Computed values

ordered Ba2Sb0.75As0.25 [#38] | WC (remark: doubtful: it includes the strain energy of another functional's geometry) | energy of mixing from Ba2As and Ba2Sb in the I4/mmm structure 8.318 meV/atom